According to PBEsol, a neutral Ge-on-Sn antisite defect in Sn₂Si₄C₅Ge [P2] (24-atom simulation cell, with respect to the elemental phases) has a formation energy of -0.76 eV. At the DD-RSH-CAM+SOC level, Sc3GaAl2N6 [Pm] shows a calculated maximum bandgap in the neighbourhood of the Fermi energy of 2.467 eV and a calculated energy of the lowest unoccupied state relative to the highest occupied state of 2.467 eV. According to PBEsol, Ge substituting for Ga (site 4 of 4) in Ga₄Al₂PSb₅ [P3m1] (1-in-12 replacement) (remark: doubtful) has a largest single-site spin moment (m_max) of 0.039 μ_B. According to PET-OMat-S (machine-learned potential), Zr substituting for Cd in wurtzite cadmium(II) sulfide [P6₃mc] (1-in-18 replacement) has an energy of substitution of -0.34 eV. According to HSE06, Cl substituting for S in CsCu₃S₂ [P-3m1] (1-in-12 replacement) has an energy of substitution of 1.55 eV. According to LDA, YScIn₄N₆ [C2/m] has an electron band mass of 0.12 m_0. At the r²SCAN-L level, a neutral Zr vacancy (site 1 of 3) in Zr5TaZn4 [P4/mmm] (40-atom cell, from the pure elements) (remark: doubtful: it includes the strain energy of another functional's geometry) shows a formation energy of 2.04 eV. According to LDA, a two-dimensional crystal of ordered GaTe₀.₅S₀.₅ [C2/m] (2 layers thick) has an ionization energy of 5.33 eV. According to HSE06, FeCoPtNi [R3m] has a DOS near EF (about ±0.2 eV) of 0.293 states/eV per atom, a spin polarization near the Fermi level of -16.58 % and a largest single-site spin moment (m_max) of 3.316 μ_B. At the PBEsol level, the (010) surface of Ba3TcO6 [C2/m] (6.0 Å film) shows a vacuum work function of 2.32 eV. According to PBEsol, Rb₂SiH₅F [I4mm] has a formation enthalpy of -0.73 eV per atom. According to MACE-MPA-0 (machine-learned potential), Cu₄MnNiGe₂S₈ [Amm2] has a transverse elastic wave velocity in the polycrystal of 2.498 km/s and an elastic Debye temperature θD of 314.9 K.